Simulation summary

Formula; Space group; System; Method; Remark; Result; observed
tetragonal ReAlSi; P4/nmm, no. 129; -; r²SCAN; doubtful; m_h* (harmonic average over directions) 0.293 m₀; -
trigonal Na₂SrSeS; P3m1, no. 156; periodic 1/1 multilayer; GGA-PBEsol; doubtful; m_h* (harmonic average over directions) 0.812 m₀; -
monoclinic Cd₂Mg₄S₂Te₃Se; Cm, no. 8; -; TASK; -; m_h* (harmonic average over directions) 0.475 m₀; -
orthorhombic ZrSnO₄; Cmmm, no. 65; periodic 1/1 multilayer; r²SCAN; -; m_h* (harmonic average over directions) 1.713 m₀; -
orthorhombic yttrium disulfide; Immm, no. 71; -; r2SCAN-L; -; "m_h* (harmonic average over directions) 0.542 m₀; median photon energy of the optical transitions 5.655 eV"; -
monoclinic Al₂SeSBrCl; Pm, no. 6; periodic 1/1 multilayer; TPSS; -; "m_h* (harmonic average over directions) 1.134 m₀; median photon energy of the optical transitions 7.493 eV"; -
rhombohedral CsSbS₂; R3m, no. 160; -; MN15-L; -; m_h* (harmonic average over directions) 1.563 m₀; -
orthorhombic Pb₂HfZrO₆; Amm2, no. 38; periodic 1/1 multilayer; r²SCAN; -; m_h* (harmonic average over directions) 0.602 m₀; -
tetragonal CaCdSi₂O₆; P4/mmm, no. 123; periodic 1/1 multilayer; r²SCAN; -; m_h* (harmonic average over directions) 1.127 m₀; -
Ba4AgAuO4F2; C2/m; -; r²SCAN; doubtful; m_h* (harmonic average over directions) 6.407 m₀; -
orthorhombic InGa₂AsPSb; Pmn2₁, no. 31; periodic 2/2 multilayer; r²SCAN; doubtful: the gap is so narrow that the bands may be inverted; m_h* (harmonic average over directions) 0.119 m₀; -
trigonal K₆OSeS; P3m1, no. 156; periodic 1/1 multilayer; AM05; -; m_h* (harmonic average over directions) 1.457 m₀; -
chalcopyrite cadmium silicon phosphide; -; -; r²SCAN; -; m_h* (harmonic average over directions) 0.299 m₀; hole mass = 0.7 m_e (chalcopyrite)
tetragonal Ba₂HFI₂; P4̄m2, no. 115; periodic 1/1 multilayer; WC; doubtful; m_h* (harmonic average over directions) 1.862 m₀; -
triclinic LaAlTeSe; P1, no. 1; periodic 2/2 multilayer; r²SCAN; -; "m_h* (harmonic average over directions) 0.221 m₀; G_Hill 34.82 GPa; VRH-averaged elastic modulus E 86.21 GPa; ν_H 0.238; v_L (polycrystal) 4.234 km/s; transverse wave speed c_T in a polycrystalline solid 2.483 km/s"; -
CuPN2; I-42d; -; HSE; -; m_h* (harmonic average over directions) 1.614 m₀; -
CuSiAsS; R3m; -; DFT-LDA; doubtful: the gap is so narrow that the bands may be inverted; m_h* (harmonic average over directions) 0.262 m₀; -
CaC2-type barium peroxide; -; -; OFR2; -; m_h* (harmonic average over directions) 2.776 m₀; -
trigonal SrCaAg₂As₂; P3̄m1, no. 164; -; TASK; -; m_h* (harmonic average over directions) 0.094 m₀; -
tetragonal LaYZn₂As₂O₂; P4mm, no. 99; periodic 1/1 multilayer; TASK; -; "m_h* (harmonic average over directions) 0.395 m₀; median photon energy of the optical transitions 5.212 eV"; -
monoclinic tin monoselenide; P2₁/m, no. 11; -; r2SCAN+rVV10; -; m_h* (harmonic average over directions) 0.127 m₀; SnSe (orthorhombic, Pnma): hole mass = 0.15 m_e (density-of-states)
α-cristobalite SiO2; P41212; -; GGA-PBEsol; -; m_h* (harmonic average over directions) 1.786 m₀; -
orthorhombic MgSiAsP; I2₁2₁2₁, no. 24; periodic 1/1 multilayer; HSE; -; m_h* (harmonic average over directions) 0.309 m₀; -
tetragonal FrCsPtH₂; I4mm, no. 107; periodic 3/3 multilayer; r²SCAN; doubtful; m_h* (harmonic average over directions) 2.618 m₀; -
tetragonal TiSnS₄; I4̄, no. 82; periodic 1/1 multilayer; GGA-PBEsol; -; m_h* (harmonic average over directions) 0.775 m₀; -
scheelite-type calcium molybdate; -; -; BLYP; -; m_h* (harmonic average over directions) 2.221 m₀; -
tetragonal CsBaSb; P4/nmm, no. 129; -; GGA-PBEsol; -; "m_h* (harmonic average over directions) 0.835 m₀; G_Hill 5.14 GPa; VRH-averaged elastic modulus E 13.59 GPa; C11 22.36 GPa; C12 3.58 GPa; C13 10.37 GPa"; -
monoclinic Cs₂AuCuTe₂; C2/m, no. 12; -; GGA-PBEsol; doubtful; m_h* (harmonic average over directions) 0.364 m₀; -
KTaO3; Pm-3m; -; SCAN; doubtful; m_h* (harmonic average over directions) 1.463 m₀; -
cubic RhBiS; P2₁3, no. 198; -; GGA-PBEsol; -; m_h* (harmonic average over directions) 0.370 m₀; -
monoclinic CsGdSeS; P2/c, no. 13; periodic 2/2 multilayer; r²SCAN; -; "m_h* (harmonic average over directions) 0.498 m₀; largest local spin magnetic moment μ_spin 6.770 μ_B"; -
tetragonal Ca₂GeSiN₄; I4̄, no. 82; -; revTPSS; doubtful; m_h* (harmonic average over directions) 1.022 m₀; -